Computed values

Crystal & Case & Method & Remark & Result \\
\hline
a-In–Ga–Zn–O with cation ratio In:Ga:Zn = 1:4:1 & O atom (of those within 4 Å) whose 1s level changes most at an O vacancy (charge +2) & LAK with a full core hole on r2SCAN geometries & such values missed their lab check; a learned potential made the glass; most sites include a lasting rearrangement of the glass & centroid of the O K-edge X-ray absorption spectrum from 528 to 548 eV, broadened by 1 eV, aligned to the experimental peak of ZnO and averaged over the 5 O sites coordinated by 1 In and 2 Ga 538.60 eV; normalized first moment of the O K-edge absorption spectrum over 528–548 eV (1 eV broadening, calibrated to the measured ZnO peak, 3-site average for O bound to 1 In, 1 Ga and 1 Zn) 538.39 eV; O K-edge onset shift relative to the same atom without the defect, averaged over 34 sites -0.21 eV; O K-edge absorption onset shift relative to the same atom without the defect, minimum over 34 sites -1.46 eV; change in onset energy of an atom's O K-edge absorption on introducing the defect, highest of 34 sites 0.51 eV; 1σ scatter of the energy shift of the O K-edge XAS onset over 34 sites 0.49 eV \\
amorphous ternary oxide containing indium and gallium in a mole ratio of 1 to 1 & random O atom, defect-free & LAK with a full core hole on r2SCAN geometries & such values missed their lab check; a learned potential made the glass & normalized first moment of the O K-edge absorption spectrum over 528–548 eV (1 eV broadening, calibrated to the measured ZnO peak, 3-site average for O bound to 4 In) 538.04 eV; centroid of the O K-edge X-ray absorption spectrum from 528 to 548 eV, broadened by 1 eV, aligned to the experimental peak of ZnO and averaged over the 17 O sites coordinated by 1 In and 2 Ga 538.70 eV \\
amorphous In-Zn oxide (In:Zn = 1:1) & O atom (of those within 4 Å) whose 1s level changes most at an O vacancy (charge 0) & LAK with a full core hole on r2SCAN geometries & such values missed their lab check; a learned potential made the glass; some sites may ionize in a larger cell; some sites aren't minima in HSE06; some sites include a lasting rearrangement of the glass & centroid of the O K-edge X-ray absorption spectrum from 528 to 548 eV, broadened by 1 eV, aligned to the experimental peak of ZnO and averaged over the 3 O sites coordinated by 3 In and 1 Zn 538.46 eV; centroid of the O K-edge X-ray absorption spectrum from 528 to 548 eV, broadened by 1 eV, aligned to the experimental peak of ZnO and averaged over the 7 O sites coordinated by 1 In and 3 Zn 538.47 eV; O K-edge onset shift relative to the same atom without the defect, averaged over 25 sites -0.21 eV; O K-edge absorption onset shift relative to the same atom without the defect, minimum over 25 sites -0.74 eV; change in onset energy of an atom's O K-edge absorption on introducing the defect, highest of 25 sites 0.33 eV; 1σ scatter of the energy shift of the O K-edge XAS onset over 25 sites 0.25 eV \\
amorphous In-Ga-Zn oxide (In:Ga:Zn = 3:1:1) & random O atom, defect-free & LAK with a full core hole on r2SCAN geometries & such values missed their lab check; a learned potential made the glass & O K-edge absorption centroid (528–548 eV, 1 eV broadening, calibrated to the measured ZnO peak, minimum over 64 sites) 537.88 eV; center of gravity of the O K-edge absorption spectrum between 528 and 548 eV (broadened by 1 eV, calibrated against the measured peak of ZnO, highest of 64 sites) 538.99 eV; 1-sigma spread of the intensity-weighted mean energy of the O K-edge absorption over 64 sites 0.23 eV; centroid of the O K-edge X-ray absorption spectrum from 528 to 548 eV, broadened by 1 eV, aligned to the experimental peak of ZnO and averaged over the 15 O sites coordinated by 2 In and 1 Ga 538.37 eV; normalized first moment of the O K-edge absorption spectrum over 528–548 eV (1 eV broadening, calibrated to the measured ZnO peak, 7-site average for O bound to 2 In, 1 Ga and 1 Zn) 538.55 eV; centroid of the O K-edge X-ray absorption spectrum from 528 to 548 eV, broadened by 1 eV, aligned to the experimental peak of ZnO and averaged over the 5 O sites coordinated by 2 In and 2 Zn 538.39 eV \\